Relaxed structures from a DFT study of these cases:
- a Zn vacancy with added H near the interface of amorphous Al2O3 on ZnO(11-20)
- a Zn vacancy near the interface of amorphous Al2O3 on ZnO(11-20)

They can include metastable forms and reference structures, such as a clean host or a free molecule. Learned potentials proposed many of the starting structures, and made any amorphous part.

A periodic cell (Al50HO139Zn63, charge +1, net moment 2 μB), relaxed in r2SCAN:
253
Lattice="11.2082 0 0 0 10.4233 0 0 0 24.4161" pbc="T T T"
Zn 7.527 2.674 0.288
O 3.935 7.174 0.535
O 9.643 1.751 0.601
Zn 3.819 5.174 0.63
O 7.552 10.064 0.615
Zn 9.543 10.213 0.598
Zn 1.856 2.63 0.8
O 1.861 4.633 0.772
O 7.558 4.575 0.785
Zn 1.984 7.926 0.777
Zn 7.627 7.947 0.831
O 1.992 9.824 0.834
Zn 3.739 0.087 0.949
O 3.775 2.094 0.866
Zn 9.306 5.257 0.939
O 9.459 7.288 0.856
O 6.708 2.087 2.218
Zn 6.715 0.133 2.321
Zn 10.331 2.538 2.262
O 4.722 4.665 2.305
Zn 6.619 5.226 2.292
Zn 4.813 7.82 2.27
O 1.021 1.979 2.395
Zn 4.87 2.696 2.413
O 10.399 4.535 2.383
O 1.115 7.197 2.443
O 6.672 7.215 2.372
Zn 10.47 7.829 2.44
O 4.864 9.808 2.362
O 10.37 9.786 2.354
Zn 1.018 10.416 2.367
Zn 1.027 5.245 2.477
O 9.461 1.975 3.933
Zn 7.601 2.632 3.872
O 7.575 4.609 3.936
O 3.905 7.22 3.927
O 7.602 9.801 3.921
Zn 9.468 0 3.97
O 3.894 1.979 3.96
Zn 2.019 2.586 3.976
O 2.016 4.565 4.009
Zn 3.862 5.244 3.971
Zn 9.452 5.182 4.002
O 9.476 7.164 4.008
Zn 2.041 7.849 4.032
Zn 7.612 7.817 3.985
O 2.02 9.817 3.988
Zn 3.895 10.419 3.981
O 6.702 1.96 5.516
Zn 10.423 2.577 5.542
O 1.081 1.953 5.584
Zn 4.835 2.586 5.582
O 4.813 4.569 5.558
O 10.422 4.555 5.591
Zn 1.078 5.186 5.625
Zn 6.676 5.202 5.568
O 1.091 7.166 5.622
O 6.692 7.178 5.608
Zn 4.829 7.81 5.577
Zn 10.428 7.788 5.609
O 4.829 9.783 5.581
O 10.422 9.769 5.576
Zn 1.082 10.404 5.603
Zn 6.697 10.403 5.564
Zn 7.646 2.551 7.141
O 7.638 4.53 7.143
O 3.911 1.922 7.178
O 9.511 1.92 7.163
Zn 2.05 2.555 7.184
O 2.033 4.53 7.209
Zn 3.895 5.167 7.201
Zn 9.503 5.153 7.231
O 3.906 7.139 7.184
O 9.501 7.135 7.219
Zn 2.044 7.77 7.237
Zn 7.635 7.769 7.236
O 2.04 9.747 7.187
O 7.657 9.743 7.154
Zn 9.513 10.371 7.222
Zn 3.919 10.365 7.252
O 4.923 9.669 8.721
O 1.115 1.9 8.788
O 6.747 1.878 8.756
Zn 4.882 2.504 8.795
Zn 10.453 2.512 8.782
O 4.855 4.506 8.771
O 10.443 4.487 8.824
Zn 1.103 5.115 8.847
Zn 6.706 5.137 8.767
O 1.117 7.09 8.84
Zn 10.471 7.74 8.82
Zn 4.839 7.753 8.836
O 10.456 9.718 8.822
Zn 6.727 10.318 8.812
Zn 1.123 10.351 8.817
O 6.722 7.109 8.861
O 7.671 4.463 10.315
O 7.741 9.66 10.347
O 9.541 1.804 10.382
O 3.992 2.14 10.428
Zn 2.13 2.498 10.351
Zn 7.682 2.485 10.36
Zn 3.922 4.993 10.448
O 3.93 6.991 10.393
O 9.562 7.06 10.419
Zn 2.123 7.712 10.427
O 1.841 9.591 10.389
O 2.006 4.506 10.459
Zn 9.536 5.069 10.489
Zn 7.684 7.7 10.478
Zn 9.593 10.234 10.546
H 4.692 9.811 10.752
O 5.029 9.571 11.633
Zn 10.543 2.373 11.937
O 1.213 1.787 11.983
O 6.802 1.803 12.044
Zn 6.805 5.051 12.003
Zn 4.854 7.688 12.026
Zn 4.873 2.366 12.118
O 10.531 4.342 12.071
O 4.929 4.476 12.107
Zn 10.477 7.617 12.075
Zn 1.224 10.208 12.108
Zn 6.791 10.209 12.052
Zn 1.145 5.138 12.182
O 6.74 7.039 12.227
O 1.232 7.162 12.236
O 10.509 9.599 12.218
O 8.037 4.114 13.121
O 9.239 6.512 13.201
O 8.038 9.275 13.213
O 2.68 9.429 13.226
O 2.478 4.213 13.305
O 9.337 1.525 13.415
O 3.601 1.663 13.445
Al 7.777 2.431 13.421
Al 2.065 2.496 13.407
O 3.781 6.775 13.402
Al 9.682 4.825 13.648
Al 4.028 5.011 13.595
Al 7.855 7.552 13.563
Al 2.321 7.757 13.567
Al 9.602 9.95 13.904
Al 3.742 0.067 14.179
O 0.653 2.857 14.372
O 0.226 5.52 14.363
O 5.4 10.078 14.448
O 11.153 0.273 14.613
O 6.812 1.99 14.813
Al 10.437 1.962 14.839
O 9.982 8.352 14.82
O 4.9 4.18 14.871
O 9.552 3.688 15.068
Al 11.17 7.057 15.15
O 1.402 8.11 15.1
Al 6.764 0.246 15.35
O 7.535 7.355 15.324
Al 1.29 4.312 15.381
O 8.552 10.37 15.516
O 2.611 0.276 15.661
O 2.752 5.535 15.689
Al 1.023 9.836 15.701
Al 6.175 3.221 15.936
O 2.444 3.019 16.074
O 6.862 4.874 16.249
Al 3.788 4.136 16.3
O 4.974 7.711 16.328
Al 8.998 7.842 16.256
Al 6.33 6.555 16.415
O 10.151 1.819 16.6
O 10.306 6.684 16.639
Al 9.93 3.571 16.798
Al 3.184 1.552 16.937
O 4.705 2.646 16.925
O 0.303 4.389 16.899
Al 3.44 6.73 16.977
O 6.333 0.062 17.051
Al 9.459 0.199 17.085
O 11.141 9.757 17.203
O 7.303 2.765 17.345
O 4.526 5.358 17.498
Al 5.03 9.123 17.642
O 1.73 6.802 17.735
O 8.745 8.809 17.692
O 3.933 0.068 17.881
Al 7.409 4.598 17.922
Al 0.166 5.915 17.992
O 7.197 6.604 18.004
Al 7.015 1.271 18.208
O 9.174 4.452 18.167
O 3.874 7.893 18.412
O 2.134 1.575 18.479
O 8.67 0.753 18.616
O 2.776 4.144 18.927
Al 7.604 8.102 18.877
Al 11.107 9.044 18.862
Al 1.314 3.051 19.125
Al 4.495 4.513 19.077
O 10.69 7.32 19.131
Al 2.832 0.126 19.235
O 6.254 4.182 19.242
Al 2.357 7.643 19.156
O 6.152 9.111 19.15
O 1.632 9.235 19.328
O 10.851 2.397 19.363
O 0.383 4.763 19.426
Al 9.963 3.962 19.753
O 6.284 1.483 19.909
Al 9.674 1.272 20.088
O 10.385 9.962 20.199
O 8.641 2.789 20.336
Al 6.962 3.139 20.52
O 2.183 6.646 20.51
O 8.159 7.739 20.509
Al 5.733 10.266 20.452
Al 9.806 6.97 20.644
Al 2.311 4.806 20.697
O 3.927 10.303 20.684
O 4.184 4.737 20.823
O 1.735 3.044 20.907
O 9.471 5.245 20.917
O 6.873 4.387 21.816
O 11.026 7.638 21.786
O 6.642 9.661 21.85
O 10.13 1.184 21.987
Al 10.87 9.936 21.967
O 1.377 0.163 22.051
Al 5.283 5.089 22.131
Al 7.099 7.792 22.124
Al 1.636 1.969 22.233
O 5.454 6.85 22.162
Al 1.601 7.102 22.159
O 1.825 5.281 22.393
Al 3.137 10.118 22.358
Al 8.634 4.949 22.495
O 2.927 8.279 22.561
O 3.294 1.584 22.746
O 8.459 6.787 22.81
O 8.767 3.318 23.14
Al 10.106 2.276 23.384
Al 4.574 7.928 23.423
O 0.662 2.763 23.531
O 4.635 4.18 23.535
O 10.151 9.229 23.454
O 10.293 5.324 23.613
Al 10.213 7.368 23.563
O 4.511 9.817 23.599
Al 6.355 10.168 23.619
O 6.122 1.578 23.654
Al 4.552 2.403 23.691
Al 0.837 5.096 23.795
O 6.386 8.257 23.824
O 0.863 6.998 23.936

A periodic cell (Al50HO139Zn63, charge +3, net moment 2 μB), relaxed in r2SCAN:
253
Lattice="11.2082 0 0 0 10.4233 0 0 0 24.4161" pbc="T T T"
Zn 7.532 2.552 0.333
O 3.927 7.157 0.513
O 9.602 1.771 0.578
Zn 3.807 5.16 0.599
O 7.548 10.063 0.607
Zn 9.54 10.213 0.585
Zn 1.97 7.908 0.743
Zn 1.858 2.615 0.791
O 7.626 4.464 0.847
O 1.857 4.614 0.751
O 9.454 7.269 0.838
Zn 7.629 7.944 0.812
O 1.987 9.803 0.835
Zn 3.73 0.076 0.912
O 3.774 2.082 0.853
Zn 9.343 5.253 0.936
O 6.689 2.058 2.23
Zn 4.803 7.797 2.234
Zn 6.704 0.103 2.321
Zn 10.327 2.528 2.258
O 4.725 4.653 2.277
Zn 6.61 5.214 2.277
O 6.669 7.19 2.345
O 4.857 9.785 2.33
O 10.353 9.784 2.344
O 1.01 1.964 2.381
Zn 4.851 2.682 2.403
O 10.406 4.522 2.383
O 1.108 7.19 2.423
Zn 10.466 7.824 2.423
Zn 1.01 10.401 2.356
Zn 1.032 5.239 2.452
O 9.45 1.966 3.926
Zn 7.593 2.617 3.869
O 7.567 4.599 3.907
Zn 3.846 5.247 3.93
O 3.896 7.223 3.907
O 7.573 9.789 3.937
Zn 3.884 10.408 3.908
O 3.88 1.966 3.965
Zn 1.998 2.576 3.967
O 2.01 4.555 3.995
Zn 9.45 5.173 3.99
O 9.465 7.152 3.986
Zn 2.027 7.848 4.007
Zn 7.605 7.807 3.962
O 2.008 9.82 4.007
Zn 9.439 10.414 3.955
O 6.682 1.972 5.522
Zn 4.837 2.642 5.545
Zn 10.397 2.57 5.542
O 4.8 4.608 5.538
Zn 6.676 5.21 5.543
Zn 4.823 7.793 5.543
Zn 6.694 -0.001 5.575
O 1.067 1.95 5.594
O 10.409 4.548 5.584
Zn 1.057 5.196 5.59
O 1.078 7.175 5.608
O 6.683 7.184 5.598
Zn 10.404 7.775 5.59
O 4.819 9.779 5.573
O 10.357 9.758 5.591
Zn 0.988 10.403 5.567
Zn 3.659 0.124 6.848
Zn 7.627 2.567 7.138
O 7.623 4.541 7.128
O 9.48 1.912 7.168
O 3.886 1.98 7.172
Zn 1.99 2.626 7.188
O 2.012 4.585 7.204
Zn 3.876 5.186 7.172
Zn 9.491 5.163 7.214
O 9.476 7.145 7.211
O 3.906 7.208 7.204
Zn 2.01 7.761 7.223
Zn 7.616 7.772 7.218
O 1.984 9.75 7.201
O 7.557 9.755 7.233
Zn 9.462 10.363 7.238
O 1.09 1.927 8.794
O 6.716 1.901 8.777
Zn 10.414 2.531 8.778
Zn 4.856 2.551 8.804
O 10.417 4.502 8.815
O 4.848 4.572 8.758
Zn 1.065 5.146 8.842
Zn 6.723 5.136 8.759
O 1.092 7.138 8.846
Zn 10.428 7.748 8.812
Zn 1.026 10.401 8.782
O 6.73 7.141 8.886
Zn 4.827 7.478 8.866
O 10.412 9.726 8.861
Zn 6.901 10.409 8.935
O 5.094 9.489 9.746
O 7.662 4.49 10.325
O 9.523 1.821 10.392
O 3.957 2.219 10.438
Zn 2.083 2.546 10.362
Zn 7.674 2.523 10.386
O 3.869 6.926 10.434
O 9.569 7.061 10.432
O 1.964 9.656 10.396
O 1.946 4.55 10.467
Zn 3.884 4.883 10.465
Zn 9.54 5.07 10.495
Zn 2.056 7.616 10.454
Zn 7.719 7.71 10.496
O 7.732 9.677 10.495
H 2.859 10.021 10.461
Zn 9.593 10.26 10.6
O 5.08 9.452 11.086
Zn 10.544 2.39 11.941
O 1.212 1.771 11.994
Zn 6.815 5.057 12.022
Zn 4.857 7.494 11.998
O 6.784 1.809 12.053
Zn 4.869 2.437 12.113
O 10.523 4.349 12.079
O 4.935 4.528 12.137
Zn 10.459 7.599 12.101
Zn 1.128 5.146 12.216
O 6.736 7.076 12.233
O 1.234 7.197 12.246
O 10.536 9.58 12.227
Zn 1.183 10.229 12.247
Zn 6.747 10.245 12.199
O 8.04 4.113 13.125
O 2.799 9.421 13.131
O 9.219 6.502 13.202
O 8.066 9.266 13.237
O 2.488 4.208 13.284
O 9.347 1.518 13.41
O 3.614 1.663 13.423
Al 7.789 2.434 13.426
Al 2.076 2.499 13.413
O 3.788 6.779 13.441
Al 4.016 5.011 13.644
Al 7.859 7.553 13.588
Al 2.348 7.778 13.559
Al 9.681 4.823 13.662
Al 9.628 9.936 13.923
Al 3.787 0.079 14.151
O 5.513 10.101 14.156
O 0.653 2.866 14.357
O 0.242 5.529 14.357
O 11.207 0.27 14.583
O 6.816 1.979 14.804
Al 10.447 1.961 14.833
O 10.002 8.339 14.828
O 4.91 4.155 14.878
O 9.559 3.68 15.071
O 1.432 8.139 15.073
Al -0.001 7.064 15.163
Al 6.807 0.225 15.278
O 7.537 7.357 15.335
Al 1.297 4.301 15.381
O 8.588 10.382 15.501
O 2.679 0.245 15.628
O 2.77 5.516 15.666
Al 1.055 9.846 15.714
Al 6.188 3.214 15.934
O 2.463 2.993 16.038
O 6.877 4.871 16.239
Al 3.796 4.118 16.309
O 4.973 7.722 16.294
Al 9.013 7.809 16.267
Al 6.323 6.546 16.42
O 10.18 1.804 16.591
O 10.332 6.666 16.636
Al 9.946 3.554 16.803
Al 3.208 1.544 16.936
O 4.718 2.637 16.935
O 0.324 4.371 16.901
O 6.304 0.04 16.955
Al 3.452 6.727 16.96
Al 9.475 0.192 17.084
O 11.167 9.757 17.192
O 7.313 2.75 17.329
O 4.55 5.365 17.475
Al 5.033 9.112 17.632
O 1.747 6.802 17.709
O 8.77 8.812 17.68
O 3.945 0.062 17.879
Al 7.425 4.592 17.909
Al 0.189 5.907 17.991
O 7.213 6.613 17.991
Al 6.993 1.244 18.164
O 9.187 4.443 18.162
O 2.131 1.558 18.448
O 3.897 7.877 18.401
O 8.655 0.749 18.596
O 2.787 4.132 18.877
Al 7.62 8.112 18.866
Al 11.125 9.041 18.853
Al 1.32 3.036 19.096
Al 4.502 4.51 19.057
O 10.709 7.316 19.116
Al 2.376 7.638 19.142
O 6.176 9.141 19.114
Al 2.837 0.125 19.23
O 6.262 4.183 19.22
O 10.848 2.392 19.341
O 1.648 9.228 19.315
O 0.405 4.756 19.425
Al 9.977 3.958 19.745
O 6.281 1.481 19.876
Al 9.67 1.265 20.069
O 10.39 9.962 20.18
O 8.648 2.789 20.347
Al 5.736 10.268 20.438
Al 6.958 3.129 20.489
O 2.182 6.639 20.49
O 8.166 7.74 20.498
Al 9.815 6.973 20.619
Al 2.299 4.798 20.664
O 3.93 10.297 20.673
O 4.177 4.731 20.797
O 1.75 3.026 20.873
O 9.482 5.248 20.897
O 6.873 4.386 21.788
O 11.019 7.639 21.774
O 6.641 9.653 21.834
O 1.372 0.163 22.036
O 10.114 1.18 21.975
Al 10.868 9.933 21.953
Al 5.276 5.084 22.103
O 5.453 6.846 22.145
Al 1.593 7.085 22.14
Al 7.097 7.789 22.106
Al 1.643 1.967 22.212
Al 3.131 10.107 22.341
Al 8.62 4.959 22.449
O 1.812 5.263 22.364
O 2.911 8.267 22.553
O 3.294 1.576 22.737
O 8.45 6.774 22.805
O 8.733 3.313 23.109
Al 10.106 2.276 23.36
Al 4.565 7.916 23.402
O 10.15 9.229 23.446
O 0.654 2.767 23.506
O 4.647 4.172 23.517
Al 10.209 7.371 23.546
O 6.123 1.561 23.65
O 10.276 5.268 23.602
O 4.507 9.803 23.577
Al 6.348 10.152 23.601
Al 4.554 2.396 23.676
Al 0.829 5.052 23.765
O 6.385 8.25 23.812
O 0.839 6.963 23.92

A periodic cell (Al50HO139Zn63, charge +1), relaxed in r2SCAN:
253
Lattice="11.2082 0 0 0 10.4233 0 0 0 24.4161" pbc="T T T"
Zn 7.517 2.707 0.25
O 3.938 7.166 0.521
O 9.664 1.732 0.59
Zn 3.817 5.164 0.617
O 7.552 10.056 0.606
Zn 9.546 10.201 0.594
O 7.533 4.612 0.71
Zn 1.849 2.621 0.791
O 1.857 4.625 0.759
O 9.46 7.286 0.843
Zn 1.985 7.916 0.771
Zn 7.625 7.937 0.822
O 1.994 9.815 0.832
Zn 3.738 0.08 0.932
O 3.771 2.086 0.855
Zn 9.291 5.251 0.93
O 6.705 2.089 2.2
Zn 6.724 0.137 2.312
Zn 10.328 2.527 2.251
O 4.712 4.659 2.294
Zn 6.623 5.213 2.257
Zn 4.816 7.809 2.256
O 4.869 9.801 2.346
O 1.023 1.972 2.394
Zn 4.867 2.693 2.402
O 10.393 4.524 2.368
O 1.116 7.187 2.437
O 6.671 7.212 2.362
Zn 10.469 7.818 2.43
O 10.369 9.776 2.361
Zn 1.017 10.41 2.361
Zn 1.018 5.234 2.464
O 9.456 1.966 3.927
Zn 7.598 2.632 3.855
O 7.567 4.603 3.923
Zn 3.85 5.252 3.947
O 3.901 7.231 3.924
O 7.584 9.799 3.931
Zn 3.899 10.414 3.934
O 3.893 1.973 3.967
Zn 2.012 2.58 3.976
O 2.009 4.559 4.003
Zn 9.441 5.172 3.985
O 9.474 7.154 3.999
Zn 7.611 7.812 3.969
Zn 2.033 7.853 4.021
O 2.018 9.825 4.013
Zn 9.451 10.415 3.965
O 6.686 1.966 5.512
Zn 10.401 2.57 5.54
O 1.074 1.953 5.599
Zn 4.845 2.645 5.556
O 10.417 4.547 5.582
O 4.795 4.61 5.556
Zn 1.062 5.195 5.602
Zn 6.681 5.2 5.551
O 1.09 7.176 5.623
O 6.694 7.179 5.602
Zn 4.836 7.788 5.566
Zn 10.414 7.777 5.601
O 4.835 9.775 5.59
O 10.371 9.76 5.604
Zn 1.005 10.405 5.582
Zn 6.712 10.418 5.578
Zn 3.709 0.088 6.921
Zn 7.623 2.54 7.144
O 7.63 4.514 7.134
O 9.486 1.9 7.162
O 3.892 1.961 7.173
Zn 2.011 2.624 7.188
O 2.028 4.584 7.211
Zn 3.897 5.216 7.202
Zn 9.485 5.154 7.209
O 9.486 7.136 7.216
O 3.932 7.225 7.237
Zn 2.035 7.754 7.237
Zn 7.618 7.763 7.229
O 2.005 9.742 7.203
O 7.566 9.745 7.232
Zn 9.459 10.35 7.259
O 4.861 4.533 8.743
O 6.713 1.847 8.765
O 1.098 1.913 8.788
Zn 4.872 2.523 8.8
Zn 10.423 2.518 8.765
O 10.423 4.488 8.808
Zn 1.067 5.145 8.839
Zn 6.715 5.125 8.757
O 1.095 7.133 8.848
Zn 10.433 7.742 8.817
Zn 1.083 10.381 8.804
O 6.743 7.1 8.874
Zn 4.848 7.633 8.917
O 10.461 9.719 8.855
Zn 6.755 10.311 8.935
O 5.025 9.526 9.624
O 7.665 4.451 10.32
O 9.532 1.817 10.383
O 3.942 2.35 10.442
Zn 7.664 2.48 10.357
Zn 2.062 2.559 10.353
O 3.882 6.875 10.423
O 9.574 7.038 10.433
O 2.025 9.629 10.407
O 7.785 9.642 10.432
O 1.929 4.561 10.477
Zn 3.902 4.846 10.451
Zn 9.533 5.05 10.48
Zn 2.087 7.579 10.452
Zn 7.706 7.69 10.477
H 2.959 9.906 10.472
Zn 9.604 10.255 10.571
O 4.999 9.514 11.137
Zn 10.535 2.385 11.934
Zn 4.849 7.642 11.943
O 1.204 1.77 11.988
O 6.778 1.767 12.031
Zn 6.811 5.056 12.001
Zn 4.873 2.397 12.108
O 10.514 4.343 12.082
O 4.95 4.492 12.137
Zn 10.453 7.597 12.092
Zn 6.698 10.163 12.056
Zn 1.121 5.151 12.215
O 6.728 7.055 12.224
O 10.535 9.581 12.221
Zn 1.197 10.216 12.208
O 1.227 7.197 12.252
O 8.025 4.092 13.122
O 9.211 6.502 13.212
O 8.025 9.28 13.227
O 2.757 9.427 13.169
O 2.486 4.222 13.302
O 9.339 1.516 13.407
O 3.601 1.666 13.431
Al 7.765 2.406 13.395
Al 2.071 2.508 13.396
O 3.804 6.793 13.405
Al 4.037 5.024 13.602
Al 7.836 7.557 13.565
Al 2.35 7.768 13.562
Al 9.659 4.816 13.652
Al 9.604 9.944 13.902
Al 3.758 0.081 14.168
O 5.454 10.079 14.244
O 0.656 2.861 14.359
O 0.236 5.527 14.351
O 11.18 0.271 14.588
O 6.802 1.974 14.791
Al 10.441 1.963 14.828
O 9.992 8.348 14.815
O 4.901 4.178 14.874
O 9.559 3.683 15.069
Al 11.191 7.063 15.147
O 1.421 8.13 15.08
Al 6.783 0.218 15.278
O 7.527 7.358 15.324
Al 1.296 4.311 15.374
O 8.57 10.378 15.499
O 2.643 0.261 15.643
O 2.757 5.533 15.681
Al 1.034 9.842 15.705
Al 6.181 3.213 15.919
O 2.451 3.01 16.059
O 6.869 4.869 16.236
Al 9.003 7.821 16.248
Al 3.792 4.13 16.3
O 4.968 7.717 16.306
Al 6.321 6.546 16.414
O 10.171 1.807 16.587
O 10.321 6.677 16.628
Al 9.945 3.558 16.799
Al 3.194 1.552 16.938
O 4.711 2.638 16.918
O 0.314 4.384 16.892
O 6.307 0.044 16.971
Al 3.441 6.728 16.969
Al 9.466 0.19 17.076
O 11.153 9.751 17.192
O 7.307 2.749 17.319
O 4.539 5.363 17.485
Al 5.029 9.117 17.631
O 1.734 6.804 17.723
O 8.756 8.806 17.67
O 3.935 0.063 17.876
Al 7.417 4.582 17.907
Al 0.171 5.909 17.991
O 7.201 6.606 17.989
Al 7 1.248 18.168
O 9.18 4.444 18.155
O 3.885 7.884 18.404
O 2.135 1.568 18.464
O 8.658 0.742 18.591
O 2.785 4.138 18.903
Al 7.613 8.105 18.86
Al 11.11 9.029 18.853
Al 1.317 3.046 19.114
Al 4.502 4.513 19.068
O 10.687 7.307 19.124
Al 2.366 7.638 19.15
O 6.167 9.131 19.116
Al 2.833 0.123 19.232
O 6.259 4.175 19.222
O 10.852 2.389 19.342
O 1.637 9.228 19.313
O 0.389 4.753 19.418
Al 9.964 3.954 19.748
O 6.279 1.478 19.875
Al 9.673 1.263 20.072
O 10.383 9.954 20.176
O 8.641 2.776 20.311
Al 5.738 10.267 20.439
Al 6.965 3.13 20.503
O 2.187 6.637 20.497
O 8.157 7.74 20.49
Al 9.799 6.962 20.647
Al 2.316 4.798 20.689
O 3.932 10.295 20.67
O 4.188 4.733 20.809
O 1.746 3.033 20.889
O 9.471 5.234 20.909
O 6.874 4.373 21.8
O 11.033 7.645 21.768
O 6.646 9.659 21.833
O 1.383 0.151 22.026
O 10.139 1.172 21.965
Al 10.873 9.921 21.951
Al 5.289 5.079 22.122
O 5.46 6.841 22.147
Al 1.603 7.096 22.15
Al 7.103 7.788 22.111
Al 1.637 1.957 22.218
Al 3.141 10.108 22.348
O 1.821 5.273 22.378
Al 8.642 4.938 22.502
O 2.933 8.27 22.544
O 3.294 1.571 22.733
O 8.476 6.791 22.779
O 8.778 3.299 23.118
Al 10.109 2.257 23.372
Al 4.58 7.919 23.411
O 10.155 9.224 23.443
O 0.666 2.752 23.513
O 4.627 4.17 23.518
O 6.12 1.573 23.636
O 10.292 5.323 23.599
Al 10.215 7.364 23.556
O 4.516 9.808 23.585
Al 6.361 10.164 23.608
Al 4.549 2.394 23.68
Al 0.833 5.089 23.783
O 6.393 8.251 23.805
O 0.866 6.993 23.921
